First-principles data

Within vdW-DF, the (11-20) facet of SiC [P-6m2] (10.8 Å slab) is found to have a conduction band minimum below the vacuum level of 4.3 eV. In experiments on SiC (6H, P63mc), the electron affinity is 3.45 eV. A chlorine dopant on a selenium site (next to 3 Mo) in NbMoS<sub>2</sub>Se<sub>2</sub> [P3m1] (1 of 8 replaced) was studied in rev-vdW-DF2 (remark: doubtful: the average over energy may be far from the value at the Fermi level itself, and can even change the other way), where its DOS within ~0.4 eV of E<sub>F</sub> equals 0.449 states/eV per atom. Within DFT-PBEsol, the (110) facet of bct Sn [I4/mmm] (20.1 Å slab) is found to have a DOS within ~0.2 eV of E<sub>F</sub> of 0.589 states/eV per atom. Within DFT (LDA), a 2D sheet of I-Cu<sub>2</sub>WS<sub>4</sub> (N = 2 layers) is found to have an energy of cleavage of 0.3 J m⁻². The (001) facet of B27 TiSi (7.4 Å slab) was studied in DFT-PBE, where its work function φ equals 4.1 eV. The (001) surface of CuSe2 [Pa-3] (6.1 Å film) was studied in PET-OMat-S (machine-learned potential), where its γ<sub>surf</sub> equals 0.1 J m⁻². A neutral Ge vacancy in alpha-GeTe [R3m] (32-atom cell, Ge-rich) was studied in DFT (LDA) (remark: doubtful: it includes the strain energy of another functional's geometry), where its ΔE<sub>f</sub> equals 0.9 eV. Within DFT-PBEsol, the (001) facet of tetragonal GeO<sub>2</sub> (7.3 Å slab) (remark: doubtful: it includes the strain energy of another functional's geometry) is found to have a γ<sub>surf</sub> of 2.4 J m⁻².